We ran r2SCAN molecular dynamics on a lattice N atom given an initial recoil energy in gallium nitride (GaN) (P63mc) (B4 (wurtzite) structure, knock-on atom with 4 bonds to Ga, 192-atom box at 0 K, knock-on direction [-0.37 1 -0.63 0.32], 20° from aiming at a first neighbour, Ga atom at forward distance 1.8 Å and lateral offset 0.7 Å) (remark: not checked against measurements; may depend on the k-points and the cell's size; from the kinematics of one head-on collision with a free atom) and found that its minimum H ion energy to give the threshold recoil (for any lasting damage) is 113 eV, its minimum He ion energy to give the threshold recoil (for any lasting damage) is 41.1 eV, its minimum B ion energy to give the threshold recoil (for any lasting damage) is 28.9 eV, its minimum F ion energy to give the threshold recoil (for any lasting damage) is 29.1 eV, its minimum Ar ion energy to give the threshold recoil (for any lasting damage) is 36.9 eV and its minimum As ion energy to give the threshold recoil (for any lasting damage) is 53.5 eV.